DFT results

formula; symmetry; system; method; remark; result
YNi3Al2; Cmmm; -; LAK; -; theoretical E_gap 0.00 eV
CaGaAlS4; C2/c; Zn substituting for Ga, 1 in 6; DFT (PBEsol); doubtful: the moment doesn't fit the electron count, so bands are partly filled on this k-mesh; "net spin magnetic moment per cell 0.508 μ_B; largest atomic spin magnetic moment 0.072 μ_B"
InRh4TiMg2; P4/mmm; neutral missing Ti atom, 32-atom simulation cell, with respect to the elemental phases; BLYP; doubtful: it includes the strain energy of another functional's geometry; formation energy E_f 3.70 eV
(110) InScFr2Cl6 surface; Fm-3m; 7.7 Å thick film; r2SCAN meta-GGA; -; E_vac − E_VBM 6.46 eV